reaction CoCp(CO)2* → Co(CO)2* + (Cp)* on Co/Si-terminated CoSi(100) precovered with 14.1 Si per nm², supercell area of 1.56 nm² by harmonic transition-state theory on rev-vdW-DF2 (remark: this method missed its lab check on clean surfaces' barriers; the barrier may be too high, as the path starts above the reactants' lowest state; the surface itself rearranges; DFT didn't follow the whole path; may be too fast, as any rise to the separated fragments isn't counted) → log10 of the reaction probability per gas-surface collision at 300 °C -0.1
O vacancy with added F near the amorphous HfO2/amorphous InGaZnO4 interface, 2.0 Å into the a-InGaZnO4 from interface 2 by HSE06 hybrid DFT (remark: one site in one model; shallow levels aren't counted) → stable charge q between the valence and conduction band edges of a-InGaZnO4 1 e